| Crystal | System | Theory | Remark | Vertical charge transition level above the VBM of amorphous La$_{2}$O$_{3}$ (charge +2 → +1) [eV] | Vertical charge transition level above the VBM of amorphous La$_{2}$O$_{3}$ (charge +1 → +2) [eV] | ΔQ between the relaxed geometries of charge states +2 and +1 [amu^½ Å] |
|---|---|---|---|---|---|---|
| vacant O site near the boundary between non-crystalline La$_{2}$O$_{3}$ and non-crystalline HfO$_{2}$ | at a depth of 0.4 Å in amorphous La$_{2}$O$_{3}$ from interface 2, with 1 Hf and 3 La nearest neighbors | hybrid DFT (HSE06) | one site in one model; the defect moves or rebonds away from this site; a lower structure may be missing; this method missed its lab check; includes rebonding | 4.33 | 2.13 | 8.2 |